{"compound": "Y2IrPdSi4", "space_group": "#38", "method": "r²SCAN", "density of states at the Fermi level [per eV per atom]": 0.32}
{"compound": "V6NiSi", "space_group": "#200", "method": "r²SCAN", "density of states at the Fermi level [per eV per atom]": 1.12}
{"compound": "LaFe4Ga8", "space_group": "#139", "method": "r²SCAN", "density of states at the Fermi level [per eV per atom]": 0.39}
{"compound": "CrMn2As4", "space_group": "#12", "method": "r²SCAN", "density of states at the Fermi level [per eV per atom]": 0.31}
{"compound": "YMg2Au3", "space_group": "#164", "method": "r²SCAN", "density of states at the Fermi level [per eV per atom]": 0.41}
{"compound": "MgNi3Si2", "space_group": "P6/mmm", "method": "r²SCAN", "density of states at the Fermi level [per eV per atom]": 0.55}
{"compound": "TaVPd6", "space_group": "#123", "method": "r²SCAN", "density of states at the Fermi level [per eV per atom]": 0.34}
{"compound": "Ag2Zn4Al3", "space_group": "#12", "method": "r²SCAN", "density of states at the Fermi level [per eV per atom]": 0.28}
{"compound": "Mg2Ni3In", "space_group": "P63/mmc", "method": "r²SCAN", "density of states at the Fermi level [per eV per atom]": 0.55}
{"compound": "Mg8Pd2Sn", "space_group": "Imm2", "method": "r²SCAN", "density of states at the Fermi level [per eV per atom]": 0.29}
{"compound": "HfPtCu4", "space_group": "#216", "method": "r²SCAN", "density of states at the Fermi level [per eV per atom]": 0.31}
{"compound": "Ca2Rh3Bi4", "space_group": "#69", "method": "r²SCAN", "density of states at the Fermi level [per eV per atom]": 0.39}